Crystal & Space group & Case & Theory & Result \\
\hline
RbAgHg$_3$O$_4$ & Cmme, no. 67 & temperature: 300 & Boltzmann equation in PET-MAD, on a structure that the potential relaxed and DFT didn't & proportion of lattice thermal conductivity due to interband phonon tunnelling at 300 K (Boltzmann transport, machine-learned interatomic potential) 31 %; MLIP-BTE ratio of four-phonon to total scattering for heat-conducting modes at T = 300 K 19 %; Λ at κ$_{cum}$/κ$_L$ = 0.5 (MLP-based phonon BTE, 300 K) 2.4 nm \\
LaWN3 & Pna21 & temperature: 300 & Boltzmann equation in PET-MAD, on a structure that the potential relaxed and DFT didn't & proportion of lattice thermal conductivity due to interband phonon tunnelling at 300 K (Boltzmann transport, machine-learned interatomic potential) 16 %; MLIP-BTE ratio of four-phonon to total scattering for heat-conducting modes at T = 300 K 6 %; Λ at κ$_{cum}$/κ$_L$ = 0.5 (MLP-based phonon BTE, 300 K) 6.0 nm \\
Lu$_2$HgS$_4$ & Fd$\bar{3}$m, no. 227 & temperature: 300 & Boltzmann equation in PET-MAD, on a structure that the potential relaxed and DFT didn't & proportion of lattice thermal conductivity due to interband phonon tunnelling at 300 K (Boltzmann transport, machine-learned interatomic potential) 11 %; MLIP-BTE ratio of four-phonon to total scattering for heat-conducting modes at T = 300 K 12 %; Λ at κ$_{cum}$/κ$_L$ = 0.5 (MLP-based phonon BTE, 300 K) 14.8 nm \\
MgB2C2 & Pbcn & temperature: 300 & Boltzmann equation in PET-MAD, on a structure that the potential relaxed and DFT didn't & proportion of lattice thermal conductivity due to interband phonon tunnelling at 300 K (Boltzmann transport, machine-learned interatomic potential) 3 %; MLIP-BTE ratio of four-phonon to total scattering for heat-conducting modes at T = 300 K 5 %; Λ at κ$_{cum}$/κ$_L$ = 0.5 (MLP-based phonon BTE, 300 K) 16.1 nm \\
Na$_2$SrZnSb$_2$ & Pmc2$_1$, no. 26 & temperature: 300 & Boltzmann equation in PET-MAD, on a structure that the potential relaxed and DFT didn't & proportion of lattice thermal conductivity due to interband phonon tunnelling at 300 K (Boltzmann transport, machine-learned interatomic potential) 27 %; MLIP-BTE ratio of four-phonon to total scattering for heat-conducting modes at T = 300 K 14 %; Λ at κ$_{cum}$/κ$_L$ = 0.5 (MLP-based phonon BTE, 300 K) 6.6 nm \\
Tl2ScGa3O9 & P63cm & temperature: 300 & Boltzmann equation in PET-MAD, on a structure that the potential relaxed and DFT didn't & proportion of lattice thermal conductivity due to interband phonon tunnelling at 300 K (Boltzmann transport, machine-learned interatomic potential) 8 %; MLIP-BTE ratio of four-phonon to total scattering for heat-conducting modes at T = 300 K 6 %; Λ at κ$_{cum}$/κ$_L$ = 0.5 (MLP-based phonon BTE, 300 K) 57.4 nm \\
Rb$_2$Cu$_2$ZrTe$_4$ & P4$_2$/mcm, no. 132 & temperature: 300 & Boltzmann equation in PET-MAD, on a structure that the potential relaxed and DFT didn't & proportion of lattice thermal conductivity due to interband phonon tunnelling at 300 K (Boltzmann transport, machine-learned interatomic potential) 9 %; MLIP-BTE ratio of four-phonon to total scattering for heat-conducting modes at T = 300 K 15 %; Λ at κ$_{cum}$/κ$_L$ = 0.5 (MLP-based phonon BTE, 300 K) 21.6 nm \\
La$_2$O$_2$Te & I4/mmm, no. 139 & temperature: 300 & Boltzmann equation in PET-MAD, on a structure that the potential relaxed and DFT didn't & proportion of lattice thermal conductivity due to interband phonon tunnelling at 300 K (Boltzmann transport, machine-learned interatomic potential) 1 %; MLIP-BTE ratio of four-phonon to total scattering for heat-conducting modes at T = 300 K 11 %; Λ at κ$_{cum}$/κ$_L$ = 0.5 (MLP-based phonon BTE, 300 K) 35.0 nm \\
Ba$_2$ZrS$_4$ & Cmce, no. 64 & temperature: 300 & Boltzmann equation in PET-MAD, on a structure that the potential relaxed and DFT didn't & proportion of lattice thermal conductivity due to interband phonon tunnelling at 300 K (Boltzmann transport, machine-learned interatomic potential) 27 %; MLIP-BTE ratio of four-phonon to total scattering for heat-conducting modes at T = 300 K 15 %; Λ at κ$_{cum}$/κ$_L$ = 0.5 (MLP-based phonon BTE, 300 K) 2.6 nm \\
PtSnS & Pca2$_1$, no. 29 & temperature: 300 & Boltzmann equation in PET-MAD, on a structure that the potential relaxed and DFT didn't & proportion of lattice thermal conductivity due to interband phonon tunnelling at 300 K (Boltzmann transport, machine-learned interatomic potential) 0.0 %; MLIP-BTE ratio of four-phonon to total scattering for heat-conducting modes at T = 300 K 5 %; Λ at κ$_{cum}$/κ$_L$ = 0.5 (MLP-based phonon BTE, 300 K) 120.7 nm \\
PdO$_2$ & Pnnm, no. 58 & temperature: 300 & Boltzmann equation in PET-MAD, on a structure that the potential relaxed and DFT didn't & proportion of lattice thermal conductivity due to interband phonon tunnelling at 300 K (Boltzmann transport, machine-learned interatomic potential) 0.0 %; MLIP-BTE ratio of four-phonon to total scattering for heat-conducting modes at T = 300 K 5 %; Λ at κ$_{cum}$/κ$_L$ = 0.5 (MLP-based phonon BTE, 300 K) 53.0 nm \\
Sc2WN4 & Fd-3m & temperature: 300, grain: 50 & Boltzmann equation in PET-MAD, on a structure that the potential relaxed and DFT didn't & proportion of lattice thermal conductivity due to interband phonon tunnelling at 300 K (Boltzmann transport, machine-learned interatomic potential) 2 %; MLIP-BTE ratio of four-phonon to total scattering for heat-conducting modes at T = 300 K 2 %; Λ at κ$_{cum}$/κ$_L$ = 0.5 (MLP-based phonon BTE, 300 K) 146.0 nm; average lattice thermal conductivity at 300 K for a grain size of 50 nm (BTE, machine-learning potential) 8 W/(m K) \\
K$_2$ZnO$_2$ & Ibam, no. 72 & temperature: 300 & Boltzmann equation in PET-MAD, on a structure that the potential relaxed and DFT didn't & proportion of lattice thermal conductivity due to interband phonon tunnelling at 300 K (Boltzmann transport, machine-learned interatomic potential) 27 %; MLIP-BTE ratio of four-phonon to total scattering for heat-conducting modes at T = 300 K 18 %; Λ at κ$_{cum}$/κ$_L$ = 0.5 (MLP-based phonon BTE, 300 K) 1.8 nm \\
KSb & I4$_1$/a, no. 88 & temperature: 300 & Boltzmann equation in PET-MAD, on a structure that the potential relaxed and DFT didn't & proportion of lattice thermal conductivity due to interband phonon tunnelling at 300 K (Boltzmann transport, machine-learned interatomic potential) 18 %; MLIP-BTE ratio of four-phonon to total scattering for heat-conducting modes at T = 300 K 12 %; Λ at κ$_{cum}$/κ$_L$ = 0.5 (MLP-based phonon BTE, 300 K) 15.6 nm \\
Pb$_2$YSbO$_6$ & C2/c, no. 15 & temperature: 300 & Boltzmann equation in PET-OMat, on a structure that the potential relaxed and DFT didn't & proportion of lattice thermal conductivity due to interband phonon tunnelling at 300 K (Boltzmann transport, machine-learned interatomic potential) 46 %; MLIP-BTE ratio of four-phonon to total scattering for heat-conducting modes at T = 300 K 14 %; Λ at κ$_{cum}$/κ$_L$ = 0.5 (MLP-based phonon BTE, 300 K) 1.5 nm \\
NaZnInTe3 & Cc & temperature: 300 & Boltzmann equation in PET-MAD, on a structure that the potential relaxed and DFT didn't & proportion of lattice thermal conductivity due to interband phonon tunnelling at 300 K (Boltzmann transport, machine-learned interatomic potential) 12 %; MLIP-BTE ratio of four-phonon to total scattering for heat-conducting modes at T = 300 K 17 %; Λ at κ$_{cum}$/κ$_L$ = 0.5 (MLP-based phonon BTE, 300 K) 11.8 nm \\